Sc3SiN2 (P63/mmc) / DFT (r2SCAN) / incompressibility: 153 GPa
AcIn<sub>5</sub> (P4/mmm, no. 123) / DFT (r2SCAN) / incompressibility: 45 GPa